DFT results

Calculations on La3Rh4Ge4 (lanthanum rhodium germanide) (Immm) with r²SCAN yield an imaginary dielectric function ε2 (interband only) at 0.5 eV of 64, an imaginary dielectric function ε2 (interband only) at 0.75 eV of 46, an imaginary dielectric function ε2 (interband only) at 1 eV of 44, an imaginary dielectric function ε2 (interband only) at 1.25 eV of 26, an imaginary dielectric function ε2 (interband only) at 1.5 eV of 20 and an imaginary dielectric function ε2 (interband only) at 2 eV of 13.